transition-state theory on r²SCAN+rVV10 predicts that the reaction Ti-O + H2 → Ti-H + H-O of one molecule with one Ti-O bond in a-SrTiO₃ (at one 1.84 Å bond picked for a low product, with the attacked Ti bonded to 5 O, and the leaving O to 1 Ti and 4 Sr at angles of 89°, 95°, 105° and 159° to the bond) (remark: not checked against measurements; a learned potential made the glass; other bonds change too; the search is unsure in glasses with a metal; reducing the cations instead may be far more favourable; includes the molecule's move from another atom, where it may react more easily; the attacked bond doesn't fully break; no tunnelling or back reaction) has a log10 of the rate constant in s⁻¹ from the pre-reaction complex at 400 °C of 6.3 and a log10 of the rate constant in s⁻¹ from the pre-reaction complex at 900 °C of 8.9.
rev-vdW-DF2 + harmonic transition-state theory predicts that near-surface diffusion of atomic O into the Ru(10-10) slab (O overlayer of areal density 10.1 nm⁻² (7 atoms per cell), most weakly held atom penetrating from its optimal site on the surface to its optimal site no more than 2.15 Å beneath it, remainder left adsorbed) (remark: not checked against measurements; a lower route may have been missed; the saddle leads to a state with another adatom moved) has a log₁₀ k (T = 200 °C, k in s⁻¹) of -17.3, a log₁₀ k (T = 300 °C, k in s⁻¹) of -12.1 and a log₁₀ k (T = 400 °C, k in s⁻¹) of -8.4.
rev-vdW-DF2 + harmonic transition-state theory predicts that near-surface diffusion of atomic O into the W(110) slab (O overlayer of areal density 10.5 nm⁻² (6 atoms per cell), most weakly held atom penetrating from its optimal site on the surface to its optimal site no more than 2.15 Å beneath it, remainder left adsorbed) (remark: not checked against measurements; rough, as the saddle is mainly a motion of other atoms; the saddle leads to a state with another adatom moved) has a log₁₀ k (T = 200 °C, k in s⁻¹) of -27.4, a log₁₀ k (T = 300 °C, k in s⁻¹) of -20.4 and a log₁₀ k (T = 400 °C, k in s⁻¹) of -15.4.
r²SCAN+rVV10 + harmonic transition-state theory on rescaled rev-vdW-DF2 geometries and vibrations gives bulkward diffusion of O at tetragonal-phase MoSi₂(110) (Mo/Si termination) (from the most stable adsorbed state of O to its most stable absorbed state at depth ≤ 2.15 Å, at 1.9 atoms/nm²) (remark: not checked against measurements) a log₁₀ k (T = 200 °C, k in s⁻¹) of -13.2, a log₁₀ k (T = 300 °C, k in s⁻¹) of -8.6 and a log₁₀ k (T = 400 °C, k in s⁻¹) of -5.4.
rev-vdW-DF2 + harmonic transition-state theory gives F out-diffusion at the Ni/Si-terminated NiSi(111) surface (axes b < a < c, weakest-bound atom of a 5.2 F atoms/nm² adlayer (4 per cell), rest left on the surface, from its most stable site within 2.15 Å below the surface to its most stable surface site) (remark: not checked against measurements; metastable, as a structure with another adatom moved lies lower; a whole plane shifted sideways, so it may depend on the slab's size; the saddle leads to a state with another adatom moved) a log₁₀ k (T = 200 °C, k in s⁻¹) of 10.8, a log₁₀ k (T = 300 °C, k in s⁻¹) of 11.1 and a log₁₀ k (T = 400 °C, k in s⁻¹) of 11.4.
transition-state theory on r²SCAN+rVV10 predicts that the reaction Si-O + H2 → Si-H + H-O of one molecule with one Si-O bond in a-La₂Si₂O₇ (for cleavage of one typical Si–O bond of length 1.63 Å, Si center bound to 4 O, departing O bound to 1 Si and 2 La, angles at O of 103° and 134° to the bond) (remark: not checked against measurements; a learned potential made the glass; other bonds change too; the search is unsure in glasses with a metal; the highest of 2 saddles; includes the molecule's move from another atom, where it may react more easily; no tunnelling or back reaction) has a log10 of the rate constant in s⁻¹ from the pre-reaction complex at 400 °C of -3.6 and a log10 of the rate constant in s⁻¹ from the pre-reaction complex at 900 °C of 3.3.
transition-state theory on r²SCAN+rVV10 predicts that the reaction Si-C + CH3OH → Si-OCH3 + H-C of one molecule with one Si-C bond in hydrogenated amorphous silicon carbide (a-SiC:H, 42 at.% H, Si₄₀C₄₄H₆₀ cell) (for cleavage of one typical Si–C bond of length 1.89 Å, Si center bound to 4 C, departing C bound to 2 H and 2 Si, angles at C of 105°, 107° and 115° to the bond) (remark: not checked against measurements; the glass is a bond-switching model; may be several orders of magnitude too high; the highest of 2 saddles; rough, as the saddle's unstable mode wasn't resolved; a higher saddle may lie on the way; no tunnelling or back reaction) has a log10 of the rate constant in s⁻¹ from the pre-reaction complex at 25 °C of -41.6 and a log10 of the reaction rate per bond in s⁻¹ at 25 °C, in equilibrium with the gas at 1 bar of -53.1.
rev-vdW-DF2 + harmonic transition-state theory gives migration of atomic hydrogen out toward the Al-terminated (001) face of θ-phase CuAl₂ (1.4 at./nm² of H, subsurface-to-surface migration between the most stable sites, starting depth up to 2.15 Å, not corrected for tunneling) (remark: not checked against measurements) a log₁₀ k (T = 200 °C, k in s⁻¹) of 9.5, a log₁₀ k (T = 300 °C, k in s⁻¹) of 10.2 and a log₁₀ k (T = 400 °C, k in s⁻¹) of 10.7.
r²SCAN+rVV10 + harmonic transition-state theory on rescaled rev-vdW-DF2 geometries and vibrations predicts that near-surface diffusion of atomic H into the Rh(100) slab (inward hop of the weakest-bound H (15.5 nm⁻², 9/cell) from the most stable site at depth ≤2.15 Å to the most stable site at depth 2.15–4.3 Å, other adatoms remaining on the surface, no tunneling) (remark: not checked against measurements) has a log₁₀ k (T = 200 °C, k in s⁻¹) of 8.0, a log₁₀ k (T = 300 °C, k in s⁻¹) of 8.8 and a log₁₀ k (T = 400 °C, k in s⁻¹) of 9.4.